First-principles data

In3WTe2 (indium tungsten telluride) (I4/mmm, tetragonal) / MACE-MPA-0 (machine-learned potential) / lowest optical phonon at the zone centre (negative if imaginary): 28.96 cm⁻¹